First-principles data

At the optPBE-vdW level, ordered LiHgTe<sub>0.5</sub>Se<sub>0.5</sub> (C2/m) (remark: doubtful: the gap is so narrow that the bands may be inverted) shows a conduction-band effective mass of 0.21 m_e.
At the SOGGA level, ordered Al<sub>2</sub>Se<sub>2.5</sub>S<sub>0.5</sub> (P1) shows a conduction-band effective mass of 0.20 m_e.
According to DFT-r2SCAN, Pb5Se4Te (R3m) has a conduction-band effective mass of 0.39 m_e.
According to r2SCAN+rVV10, B<sub>3</sub>Al<sub>4</sub>P<sub>3</sub>As<sub>4</sub> (R3m) (remark: doubtful) has a conduction-band effective mass of 0.32 m_e.
According to DFT-PBEsol, BaSiCl4F2 (I4/mmm) (remark: doubtful) has a conduction-band effective mass of 0.60 m_e.
According to DFT (LDA), ordered WSe<sub>1.5</sub>Te<sub>0.5</sub> (P-6m2) (remark: doubtful) has a conduction-band effective mass of 0.49 m_e.
At the AM05 level, K<sub>2</sub>CaSnGeS<sub>4</sub> (Cm) shows a conduction-band effective mass of 0.44 m_e.
According to DFT-r2SCAN, ordered CsNa<sub>1.5</sub>Li<sub>0.5</sub>As (Pm) has a conduction-band effective mass of 0.16 m_e.
According to DFT-HSE06, ordered YCl<sub>1.5</sub>I<sub>1.5</sub> (P-6) has a conduction-band effective mass of 0.86 m_e.
According to mBJ, ordered Sc<sub>0.5</sub>In<sub>0.5</sub>N (R-3m) has a conduction-band effective mass of 0.86 m_e.
At the DFT-PBEsol level, Cs<sub>2</sub>GaF<sub>5</sub> (P4/mmm) shows a conduction-band effective mass of 0.55 m_e.
According to r2SCAN-L, ordered Sr<sub>0.5</sub>Ca<sub>0.5</sub>S (R-3m) has a conduction-band effective mass of 0.44 m_e.
At the r2SCAN+D4 level, TlLiZn<sub>3</sub>O<sub>4</sub> (Cm) shows a conduction-band effective mass of 0.59 m_e.
At the r2SCAN+rVV10 level, Pb<sub>3</sub>Hg<sub>2</sub>Se<sub>5</sub> (R3m) shows a conduction-band effective mass of 0.16 m_e.
At the DFT-PBEsol level, ordered Ba<sub>0.5</sub>Sr<sub>0.5</sub>Sc<sub>2</sub>S<sub>2</sub>Se<sub>2</sub> (C222) shows a conduction-band effective mass of 0.78 m_e.
At the BLYP level, ordered Na<sub>0.5</sub>Cs<sub>0.5</sub>CaCl<sub>3</sub> (R3) shows a conduction-band effective mass of 0.43 m_e.